Computed values

gaseous NbCl3, name: niobium trichloride by r2SCAN-D4//ωB97X-D3(BJ) (remark: the singlet is spin-contaminated, so the true gap may differ much) -> singlet–triplet electronic energy gap (E_S − E_T) 0.18 eV
gaseous MoH2F2, name: difluorodihydridomolybdenum by B2GP-PLYP-D3(BJ)//ωB97X-D3(BJ) (remark: the singlet is spin-contaminated, so the true gap may differ much; a ground state's spin is unsure) -> singlet–triplet electronic energy gap (E_S − E_T) 0.18 eV
gaseous RhCp(OH2), name: aqua(cyclopentadienyl)rhodium by ωB97M-V//ωB97X-D3(BJ) (remark: the singlet is spin-contaminated, so the true gap is probably about twice this) -> singlet–triplet electronic energy gap (E_S − E_T) 0.24 eV
gaseous Mo(CO)(CNMe), name: carbonyl(methyl isocyanide)molybdenum by ωB97M-V//ωB97X-D3(BJ) (remark: the singlet is spin-contaminated, so the true gap is probably about twice this; a ground state's spin is unsure) -> singlet–triplet electronic energy gap (E_S − E_T) 0.23 eV
gaseous VO(NH2)2⁻, triplet, anion of: diamidooxovanadium by B2GP-PLYP-D3(BJ)//ωB97X-D3(BJ) (remark: the singlet is spin-contaminated, so the true gap may differ much) -> singlet–triplet electronic energy gap (E_S − E_T) 0.32 eV
gaseous RuH(PF3)⁺, triplet, cation of: hydrido(trifluorophosphine)ruthenium by B2GP-PLYP-D3(BJ)//ωB97X-D3(BJ) (remark: the singlet is spin-contaminated, so the true gap is probably about twice this) -> singlet–triplet electronic energy gap (E_S − E_T) 0.32 eV
gaseous MoH(CO)2⁻, triplet, anion of: dicarbonylhydridomolybdenum by r2SCAN-D4//ωB97X-D3(BJ) (remark: a ground state's spin is unsure) -> singlet–triplet electronic energy gap (E_S − E_T) -0.01 eV
gaseous Ni(acac)⁻, triplet, anion of: (acetylacetonato)nickel by PBE0-D3(BJ)//ωB97X-D3(BJ) (remark: the singlet is spin-contaminated, so the true gap is probably about twice this) -> singlet–triplet electronic energy gap (E_S − E_T) 0.18 eV
gaseous Te(OMe)⁺, triplet, cation of: methoxotellurium by PBE0-D3(BJ)//ωB97X-D3(BJ) (remark: the singlet is spin-contaminated, so the true gap is probably about twice this) -> singlet–triplet electronic energy gap (E_S − E_T) 0.28 eV
gaseous WCl3⁺, triplet, cation of: tungsten trichloride by ωB97M-V//ωB97X-D3(BJ) (remark: the singlet is spin-contaminated, so the true gap may differ much; a ground state's spin is unsure) -> singlet–triplet electronic energy gap (E_S − E_T) 0.00 eV
gaseous RhF2(NH2), name: amidodifluororhodium by r2SCAN-D4//ωB97X-D3(BJ) (remark: a ground state's spin is unsure) -> singlet–triplet electronic energy gap (E_S − E_T) 0.09 eV
gaseous Ta(NtBu)⁻, triplet, anion of: (tert-butylimido)tantalum by ωB97M-V//ωB97X-D3(BJ) (remark: the singlet is spin-contaminated, so the true gap is probably about twice this) -> singlet–triplet electronic energy gap (E_S − E_T) 0.35 eV